Within r2SCAN+rVV10, the (001) surface of Zn2Si2SbAs3 [C2] (remark: may be polar) is found to have a surface energy γ of 1.0 J/m².
The (101) surface of PrZnSbO [P4/nmm] was studied in r²SCAN, where its surface energy γ equals 0.7 J/m².
Within r²SCAN, the (120) surface of Be8Sn7GeAs12P4 [P1] (remark: may be polar) is found to have a surface energy γ of 0.9 J/m².
A (10-10) slab of PbNi$_6$Mn$_2$Te$_3$O$_{18}$ [P6$_3$/m] was studied in r2SCAN+U, where its surface energy γ equals 1.1 J/m².